DFT results

Formula & Space group & Functional & Result \\
\hline
C8H11ClOPtS & P-1 & r2SCAN+rVV10 & magnitude of the S quadrupole coupling constant 12.9 MHz; frequency of the uppermost S NQR line 6.80 MHz; principal EFG component Vzz at the Cl site -12.6 ×10²¹ V/m²; electric field gradient asymmetry η at the chlorine nucleus 0.70; magnitude of the Cl quadrupole coupling constant 24.9 MHz; frequency of the uppermost Cl NQR line 13.4 MHz \\
Ca4SbBr5 & C2/m & r2SCAN+rVV10 & principal EFG component Vzz at the Sb site -2.74 ×10²¹ V/m²; electric field gradient asymmetry η at the antimony nucleus 0.52; magnitude of the Sb quadrupole coupling constant 36.0 MHz; frequency of the uppermost Sb NQR line 10.3 MHz \\
Fe8W3Ti & P3m1 & r²SCAN & magnetization 1.47 T; spin polarization ratio at the Fermi level 39 % \\
SnHgK2O4 & C2 & r²SCAN & cell volume per atom 17.7 Å³ per atom \\
In3SrRb3I8 & R-3m & r2SCAN+rVV10 & average partial charge on rubidium by Bader partitioning 0.82 e; average partial charge on strontium by Bader partitioning 1.54 e; average partial charge on indium by Bader partitioning 0.65 e; average partial charge on iodine by Bader partitioning -0.74 e \\
Fe2InO4 & Cm & r2SCAN+U & n-type DOS effective mass 0.97 mₑ; NC (300 K) 2.4e+19 per cm³; splitting between the lowest CB and the next like-spin CB 0.16 eV; hole effective mass mh* 5.7 mₑ; mh* (DOS) 6.6 mₑ; Nv at room temperature 4.3e+20 per cm³ \\
PaCsH2Br8 & P-1 & r2SCAN+rVV10 & NN H–Br separation 1.44 Å; NN Pa–Br separation 2.70 Å; NN Cs–Br separation 3.81 Å \\
Cs3TlTh2Te6 & C2/m & r2SCAN+rVV10 & convex hull distance ΔE_hull 9 meV/atom; cohesive energy 4.02 eV atom⁻¹; volumetric mass density 5.91 g/cm3; SOC-corrected formation energy -1.309 eV atom⁻¹ \\
Ni3Nb2Si & P6_3/mmc & r²SCAN & bulk elastic modulus 223 GPa \\
ZrNiTeO6 & P-31c & r2SCAN+U shifted to the HSE06 gap & long-wavelength index of refraction 2.01; electronic dielectric constant 4.05; real refractive index (589 nm) 2.05; Δn(λ → ∞) 0.133; birefringence at a wavelength of 589 nm 0.140; Abbe number 34 \\
AlTc2 & I4/mmm & r²SCAN & Bader volume averaged over Tc sites 17.8 Å^3; Bader volume averaged over Al sites 6.1 Å^3 \\
C16H15NO & P1 & r2SCAN+rVV10 shifted to the HSE06 gap & long-wavelength index of refraction 1.77; electronic dielectric constant 3.12; real refractive index (589 nm) 1.81; Δn(λ → ∞) 0.201; birefringence at a wavelength of 589 nm 0.225; Abbe number 25 \\
Ni5Y2P3 & Cmc2_1 & r²SCAN & cell volume per atom 14.4 Å³ per atom \\
TbNaO2 & I4_1/amd & r2SCAN shifted to the HSE06 gap & n(E ⊥ c) at 589 nm 1.85; real part of the refractive index for E ∥ c at 589 nm 1.89 \\
Y4GeSeS2 & P2/m & r²SCAN & modulus of rigidity 54.5 GPa; Young's modulus 134 GPa; Poisson's ratio 0.23; volumetric mass density 5.15 g/cm3; bulk modulus 83.6 GPa; AU 0.74 \\
Co2La4Ca3 & C2/m & r²SCAN & average partial charge on calcium by Bader partitioning 0.62 e; average partial charge on lanthanum by Bader partitioning 0.41 e; average partial charge on cobalt by Bader partitioning -1.75 e \\
RbTa(PO4)2 & C2/m & r²SCAN & Pugh's ductility index (B/G) 2.06; longitudinal wave speed cL 3.69 km s⁻¹; transverse speed of sound 2.00 km s⁻¹; average sound velocity 2.24 km s⁻¹; Debye temperature 265 K; lower limit of lattice thermal conductivity 0.68 W/mK \\
AlBi3S6 & Cmc2_1 & r2SCAN+rVV10 & NN Al–S separation 2.23 Å; NN Bi–S separation 2.70 Å \\
SnRh2As & Pmn2_1 & r²SCAN & 450 nm reflectance 48 %; 550 nm reflectance 49 %; 633 nm reflectance 52 %; 650 nm reflectance 52 % \\
GaCuPd3 & Cmcm & r²SCAN & L* value 80; a* coordinate in CIELAB color space 1; yellowness (b*) 6; CIE 1976 a,b chroma 6 \\
Rh5LaAs2 & Immm & r²SCAN & resistivity–mean free path product along the worst axis 25.7 ×10⁻¹⁶ Ω m² \\
WMn2Si & P4/mmm & r²SCAN & ε′(633 nm) 19; imaginary part of the dielectric function at 633 nm 34 \\
HfFeTl2O6 & R3 & r2SCAN+U & Drude plasma energy ħΩ_p 0.81 eV; square root of the mean-square Fermi velocity 1.55 ×10⁵ m/s; ρλ 169 ×10⁻¹⁶ Ω m²; smallest principal plasma frequency 0.74 eV; ωp,max 0.94 eV; resistivity × MFP along the best axis 158 ×10⁻¹⁶ Ω m² \\
K3La2ScS6 & C2/m & r2SCAN+rVV10 & 3p-projected electron count per S site in the occupied bands 4.9; VBM-referenced center of mass of the occupied S 3p partial DOS -1.19 eV \\